Calculated properties

| compound | symmetry | case | functional | result |
|---|---|---|---|---|
| In3GaAlP5 | Imm2 | - | PET-OMAD-S (machine-learned potential) | lowest optical phonon frequency at Γ (imaginary shown as negative) 53.46 cm-1; orientation-averaged phonon thermal conductivity at 300 K 27.43 W/(m K); direction-averaged lattice contribution to the thermal conductivity at 300 K with every element isotopically pure 27.68 W/(m K) |
| Na2GeN2 | I4/mmm | +1.5% equibiaxial strain in (100) | SOGGA | elastic strain energy 2.413 meV per atom; average in-plane stress (σxx + σyy)/2 (tensile > 0) 1.663 GPa |
| Mg2Cd2HgTe5 | Imm2 | -0.8% equibiaxial strain in (100) | r²SCAN | first-shell Hg bond distance (max.) 2.845 angstrom; out-of-plane strain ε⊥ for the (100) orientation 0.727 % |
| Ca4ZnIn | P4/mmm | - | GGA-PBEsol | average volume per atom 30.4 Å³ per atom |